## Si2N2O (space group Cmc21), P on Si's site next to P on Si's site, charge -1, spin 1/2, about C1 symmetry
r²SCAN on HSE06 geometries results
remark: this charge is never the stable one
summed spin population Σρ(N): 0.13 electrons
summed spin population Σρ(O): 0.15 electrons
summed spin population Σρ(P): 0.68 electrons
summed spin population Σρ(Si): 0.05 electrons